Calculated properties

r2SCAN shifted to the HSE06 gap gives Sr$_2$BN$_2$I (P2$_1$/m) a refractive index n$_b$ at 589 nm of 1.91, a refractive index (589 nm, 5° from c) of 1.95 and a n(589 nm) nearly ⊥ bc of 2.00. r2SCAN shifted to the HSE06 gap + SOC predicts that PtHg$_2$K$_2$Cl$_8$ (C2/m) has a refractive index n$_b$ at 589 nm of 1.87, a refractive index (589 nm, 17° from c) of 1.88 and an index of refraction at 35° to the a-axis for a wavelength of 589 nm of 2.07. r2SCAN shifted to the HSE06 gap predicts that SnRb$_4$O$_4$ (P-1) has a refractive index (589 nm, 35° from c) of 1.70, a n (λ = 589 nm, E at 14° to b) of 1.71 and an index of refraction at 39° to the a-axis for a wavelength of 589 nm of 1.73. r2SCAN shifted to the HSE06 gap gives K3Ge(OH)S3·H2O (P-1) a n(589 nm) nearly ⊥ bc of 1.77, a refractive index (589 nm, 26° from c) of 1.88 and a n (λ = 589 nm, E at 28° to b) of 1.90. r2SCAN shifted to the HSE06 gap gives PaTlGeO$_5$ (C2/c) an index of refraction at 7° to the a-axis for a wavelength of 589 nm of 1.99, a refractive index n$_b$ at 589 nm of 2.02 and an index of refraction at 589 nm almost perpendicular to the ab-plane of 2.02. r2SCAN shifted to the HSE06 gap gives Be$_4$H$_7$Br (Pmn2$_1$) an a-axis refractive index at 589 nm of 1.79, a refractive index n$_b$ at 589 nm of 1.78 and a refractive index n$_c$ at 589 nm of 1.76. r2SCAN+rVV10 shifted to the HSE06 gap predicts that HgSiPH (P3m1) has an ordinary-ray index of refraction at a wavelength of 589 nm of 4.41 and a refractive index n$_c$ at 589 nm of 2.87. r2SCAN shifted to the HSE06 gap predicts that AlZn$_2$AgS$_4$ (I-42m) has an ordinary-ray index of refraction at a wavelength of 589 nm of 2.39 and a refractive index n$_c$ at 589 nm of 2.36. r2SCAN+rVV10 shifted to the HSE06 gap predicts that C$_{12}$H$_{21}$BrO$_3$ (P-1) has a refractive index (589 nm, 27° from c) of 1.60, an index of refraction at 50° to the a-axis for a wavelength of 589 nm of 1.63 and an index of refraction at 40° to the a-axis for a wavelength of 589 nm of 1.69. r2SCAN+U shifted to the HSE06 gap predicts that Li$_2$FeCrP$_2$O$_8$ (P2$_1$/m) has a refractive index (589 nm, 26° from c) of 1.68, a refractive index n$_b$ at 589 nm of 1.69 and an index of refraction at 28° to the a-axis for a wavelength of 589 nm of 1.70. r2SCAN shifted to the HSE06 gap gives Zn$_3$Rb$_2$SiP$_4$ (C222) an a-axis refractive index at 589 nm of 3.09, a refractive index n$_b$ at 589 nm of 2.65 and a refractive index n$_c$ at 589 nm of 3.08. r2SCAN+rVV10 shifted to the HSE06 gap gives C11H11CaNO7 (P-1) a n (λ = 589 nm, E at 56° to b) of 1.59, a n (λ = 589 nm, E at 34° to b) of 1.85 and an index of refraction at 22° to the a-axis for a wavelength of 589 nm of 1.92.